Calculated properties

Q: What does r2SCAN+rVV10 give for Mn2InTiTe5 [P21/m]?
A: The E_f is -0.6 eV/atom.

Q: What does r2SCAN+rVV10 give for Zn2TiTe4 (zinc titanium telluride) [No. 143] (spin polarization neglected)?
A: The E_f is -0.6 eV/atom.

Task: estimate the r2SCAN+rVV10 result for Bi2Cu2Se5 (bismuth copper selenide) [No. 164].
Answer: E_f -0.3 eV/atom

Task: estimate the r2SCAN+rVV10 result for the Mg-Ni-Bi compound MgNi2Bi [No. 143].
Answer: E_f -0.1 eV/atom

Q: What does r2SCAN give for Mg5B4 (magnesium boride) [No. 71]?
A: The E_f is 0.0 eV/atom.

Task: estimate the r2SCAN+rVV10 result for KSbN2 [No. 122].
Answer: E_f 0.0 eV/atom

Task: estimate the r2SCAN result for the Fe-Pd compound Fe2Pd3 [No. 63].
Answer: E_f -0.1 eV/atom

Task: estimate the r2SCAN result for the Mn-Au compound MnAu4 [No. 87].
Answer: E_f -0.2 eV/atom

Q: What does r2SCAN+rVV10 give for WRh3As5 (tungsten rhodium arsenide) [No. 4]?
A: The E_f is -0.4 eV/atom.

Q: What does r2SCAN+rVV10 give for MoAu5P4 (molybdenum gold phosphide) [No. 2] (spin polarization neglected)?
A: The E_f is 0.0 eV/atom.

Task: estimate the r2SCAN result for GdGaO2 (gadolinium gallium oxide) [No. 10].
Answer: E_f -2.6 eV/atom

Q: What does r2SCAN+U+rVV10 give for BiCo2GaO5 (bismuth cobalt gallium oxide) [No. 29]?
A: The E_f is -1.5 eV/atom.